DFT results

Calculations on MeCHO adsorbed on bare W(110) (adsorbed without dissociation, 0.88/nm²) with vdW-DF2 yield a shortest O(adsorbate)-W(surface) bond length of 2.11 Å. Calculations on MeSO3H adsorbed on bare monoclinic WO3(001) (adsorbed without dissociation, 0.92/nm²) with r²SCAN+rVV10 yield a shortest O(adsorbate)-W(surface) bond length of 2.25 Å, a shortest O-H···O hydrogen bond length, from the adsorbate's H to the acceptor of 1.55 Å, a largest S-O bond length change upon adsorption of -0.058 Å, a largest O-H bond length change upon adsorption of 0.047 Å and a largest S-C bond length change upon adsorption of -0.010 Å.